DFT results

Al6 Fe6 Nb1 in Immm, no. 71; r2SCAN; dNN(Fe–Fe) 2.44 Å; first-neighbor distance r(Fe–Al) 2.52 Å; first-neighbor distance r(Nb–Al) 2.79 Å
Ag1 Pd2 Te4 in Fd-3m, no. 227; r²SCAN+rVV10; volume-normalized absorption cross section of a small nanosphere in water (400–700 nm) 23 μm²/μm³; volume-normalized absorption cross section of a small nanosphere in water (700–1350 nm) 6.3 μm²/μm³
C15H7N3S2 in P2_1/m, no. 11; r²SCAN+rVV10; sulfur 3p occupation number per atom 3.6; S 3p-band center vs. VBM (occupied states) -4.41 eV
KCuZrTe2S in Cmcm; r²SCAN+rVV10; Fermi-level DOS including spin-orbit effects 0.03 per eV per atom
LaGdZn2As2O2 in P4mm; r²SCAN shifted to the HSE06 gap; refractive index extrapolated to infinite wavelength 2.97; high-frequency dielectric constant 8.84; optical constant n at 589 nm 3.32; static electronic birefringence 0.174; birefringence at a wavelength of 589 nm 0.297; direct absorption edge (α = 1 μm⁻¹) 2.44 eV
Ni3 S2 Te2 V1 in Cmm2, no. 35; r2SCAN; Ni 3d contribution to N(EF) in states per eV per Ni atom 0.95; V 3d contribution to N(EF) in states per eV per V atom 0.68; Te 5s contribution to N(EF) in states per eV per Te atom 0.007; Te 5p contribution to N(EF) in states per eV per Te atom 0.54; S 3p contribution to N(EF) in states per eV per S atom 0.29
NaBiF4 (sodium bismuth fluoride) in P4/mmm, no. 123; r2SCAN; conduction-band effective mass 0.52 m₀
Ir1 N2 Rh1 Sr2 in Pmmm, no. 47; r2SCAN; compression modulus 113 GPa